First-principles data

DFT (r2SCAN) gives Ti-doped tetragonal HfO2 (P42/nmc) with 6.25% of the cation sites substituted (ε_xx = ε_yy = +1% referred to the polar phase's (111) plane, this phase's own lowest-energy orientation, one SQS realization, Hf30Ti2O64) (remark: not checked against measurements; the tetragonal cell is distorted, and is tetragonal only on average) a mean optical permittivity of 4.78.

hybrid DFT (HSE06) predicts that the vacancy–vacancy complex (v_N–v_Al) in 2H-aluminium nitride (charge -1, spin 1/2, about Cs symmetry, nucleus: N with 4 Al at 1.85 to 1.91 Å, 1.85 Å from the atom with the most spin, mean of 2 alike, the higher in isotropic coupling's size of 2 such) has an isotropic ¹⁴N hyperfine coupling a of 7.43 MHz, an axial ¹⁴N hyperfine coupling b (A∥ = a + 2b) of 1.77 MHz, a quadrupole coupling eQVzz/h of ¹⁴N of 0.33 MHz, a field-gradient asymmetry η of 0.43, a net spin on the atom (in its Voronoi cell) of 0.036 electrons and a net s spin on the atom (in its PAW sphere) of 0.003 electrons.

PBE0-D3(BJ) predicts that the gas-phase reaction AlHMe2 → AlMe + CH4 (remark: not checked against measurements) has a reaction enthalpy at 298 K of 105.9 kJ/mol and a reaction entropy at 298 K and 1 bar of 110 J/(mol K).

r2SCAN+rVV10 predicts that the etch step F2(g) → F (on 1 S) + F (on 3 Mo) (F2 breaking its F-F bond) on monolayer MoS2, with one top S in 16 missing (1.40 nm² cell) (remark: not checked against measurements; no saddle was found) has an activation barrier (from the start of the path) of 0.00 eV.

optB88-vdW//rev-vdW-DF2 predicts that splitting of chemisorbed SiBr2I into adsorbed SiBrI and a bromine adatom on Si-terminated WSi2(112) with the tetragonal structure (remark: the same calculation in rev-vdW-DF2 missed its lab check; the saddle is mainly another motion than the bond's breaking) has an activation barrier from the adsorbed reactant of 0.19 eV.

rev-vdW-DF2 gives the reaction PtF* + H* → Pt* + HF* on Si-terminated PtSi(011) (axes b < a < c) (remark: this method missed its lab check) an activation barrier from the separately adsorbed reactants of 1.32 eV.

DFT (r2SCAN) predicts that antipolar orthorhombic (Pbca) Hf0.5Zr0.5O2 with Fe on 18.8% of the cation sites and compensating vacancies on 4.69% of the O sites (stress-free, one quasi-random Hf13Zr13Fe6O61 cell) (remark: not checked against measurements) has an energy relative to the polar Pca21 phase of -8.7 meV per formula unit.

r2SCAN-D4//ωB97X-D3(BJ) gives the gas-phase dissociative ionization e⁻ + Mo(NtBu)(OH)2 → Mo(NtBu)(OH)⁺ + OH + 2 e⁻ (remark: not checked against measurements; a ground state's spin is unsure) a thermochemical threshold energy at 0 K of 11.02 eV.

RPBE//rev-vdW-DF2 gives SiClCH2CHCH2(ads) → SiCH2CHCH2(ads) + Cl(ads) on Si-terminated IrSi(011) (axes b < a < c) (remark: not checked against measurements) a reaction energy (each species adsorbed separately) of -0.44 eV.

PBEsol on rescaled r2SCAN geometries predicts that a freestanding 0.65 nm (0001) film of osmium (Os) [P63/mmc] (3-monolayer film, J ∥ [1-100], 300 K) (remark: not checked against measurements) has a ballistic conductance per width of 12.2 G₀/nm, a ballistic conductance per cross-sectional area of 1.47 ×10¹⁵ S/m², a ratio to the bulk's ballistic conductance per area of 1.29 and a ratio to the bulk's conductivity (at the same constant relaxation time) of 1.09.

rev-vdW-DF2 with spin-orbit coupling gives a heterobilayer with GaSe-structured AlTe on top of polar α-In2Se3 (1×1 on 1×1 cells, the polar layer strained to fit, the polar layer's dipole away from GaSe-type AlTe, which lies on its sixfold side) (remark: not checked against measurements) a valence band maximum relative to the vacuum above (at 0.27 of the way from Γ to K) of -5.328 eV, a share of the valence band maximum on layer 1 from the bottom of 19 %, a share of the valence band maximum on layer 2 from the bottom of 81 %, a conduction band minimum relative to the vacuum above (at Γ) of -5.120 eV, a share of the conduction band minimum on layer 1 from the bottom of 72 % and a share of the conduction band minimum on layer 2 from the bottom of 28 %.

HSE06-D3(BJ)//r2SCAN+rVV10 predicts that the etch step (*O)3Si(CH3) + HF(g) + HF(g) → (*O)2SiF(CH3) + *OH + HF(g) (HF breaking the Si-O back bond, with a second HF as the proton's relay) on amorphous SiO2 with 4.1 Si-CH3 per nm² (at the Si that starts bonded to O at 1.62, O at 1.64, O at 1.67 and C at 1.85 Å, whose 1.62 Å bond breaks, 1.45 nm² cell) (remark: r2SCAN+rVV10 missed its lab check on barriers; may include the release of crowding strain; one patch of a glass that a learned potential made; one site of one small amorphous model) has an activation barrier (from the adsorbed state) of 0.89 eV, a transition-state energy (relative to the separated reactants) of 0.05 eV and a reverse barrier (from the adsorbed products) of 0.47 eV.